Simulation summary

compound, symmetry, method, remark, alloy formation enthalpy from the Cmmm parent compounds SrCaI4 and BaCaI4 [meV/atom]
Ca2SrBaI8, "Immm, orthorhombic", HSE12+SOC, doubtful: it includes the strain energy of another functional's geometry, 1.536